First-principles data

## SrZrO3 (strontium zirconium trioxide) in No. 62, on the r2SCAN structure
an optimally tuned hybrid with spin-orbit coupling results
computed Eg^dir: 6.07 eV